Computed values

- Hf2S3 in R-3: r²SCAN single-crystal elastic constant C11 154 GPa, single-crystal elastic constant C12 40.8 GPa, single-crystal elastic constant C13 64.9 GPa, single-crystal elastic constant C33 144 GPa, single-crystal elastic constant C44 65.2 GPa, single-crystal elastic constant C14 -1.3 GPa
- ordered TlI₀.₄Br₀.₆ in C2/m: r2SCAN+rVV10 single-crystal elastic constant C44 6.1 GPa, single-crystal elastic constant C55 8.9 GPa, single-crystal elastic constant C66 6.0 GPa, single-crystal elastic constant C15 -4.1 GPa, single-crystal elastic constant C25 -4.1 GPa, single-crystal elastic constant C35 8.6 GPa
- β-bismuth niobate: r²SCAN single-crystal elastic constant C45 -4.7 GPa, single-crystal elastic constant C46 3.9 GPa, single-crystal elastic constant C56 8.2 GPa
- MgCo₅MnO₁₂ in P1: r2SCAN+U+rVV10 single-crystal elastic constant C11 356 GPa, single-crystal elastic constant C12 101 GPa, single-crystal elastic constant C13 29.0 GPa, single-crystal elastic constant C22 351 GPa, single-crystal elastic constant C23 28.6 GPa, single-crystal elastic constant C33 83.6 GPa
- Ti₄Ir₂Pd₃ in C2/m: r²SCAN single-crystal elastic constant C44 69.6 GPa, single-crystal elastic constant C55 48.7 GPa, single-crystal elastic constant C66 90.2 GPa, single-crystal elastic constant C15 20.6 GPa, single-crystal elastic constant C25 -27.4 GPa, single-crystal elastic constant C35 -15.9 GPa
- La6SiP2Te3 in C2/m: r2SCAN+rVV10 single-crystal elastic constant C11 147 GPa, single-crystal elastic constant C12 21.8 GPa, single-crystal elastic constant C13 28.4 GPa, single-crystal elastic constant C22 113 GPa, single-crystal elastic constant C23 61.8 GPa, single-crystal elastic constant C33 106 GPa
- Zr5C4N in R-3m: r²SCAN single-crystal elastic constant C11 474 GPa, single-crystal elastic constant C12 114 GPa, single-crystal elastic constant C13 119 GPa, single-crystal elastic constant C33 463 GPa, single-crystal elastic constant C44 181 GPa, single-crystal elastic constant C14 2.6 GPa
- NdPdSn in Pnma: r²SCAN single-crystal elastic constant C44 44.3 GPa, single-crystal elastic constant C55 38.4 GPa, single-crystal elastic constant C66 37.6 GPa
- YCd₃ in Fm3̄m: r²SCAN single-crystal elastic constant C11 83.5 GPa, single-crystal elastic constant C12 56.7 GPa, single-crystal elastic constant C44 40.7 GPa
- In4BiTe2 in C2/m: r2SCAN+rVV10 single-crystal elastic constant C11 43.5 GPa, single-crystal elastic constant C12 25.8 GPa, single-crystal elastic constant C13 31.6 GPa, single-crystal elastic constant C22 59.0 GPa, single-crystal elastic constant C23 26.1 GPa, single-crystal elastic constant C33 40.9 GPa
- NiRhSi in P4/nmm: r²SCAN single-crystal elastic constant C11 280 GPa, single-crystal elastic constant C12 214 GPa, single-crystal elastic constant C13 193 GPa, single-crystal elastic constant C33 382 GPa, single-crystal elastic constant C44 93.2 GPa, single-crystal elastic constant C66 140 GPa
- Li₈Bi₂PdO₁₀ in C2/m: r²SCAN single-crystal elastic constant C46 -3.8 GPa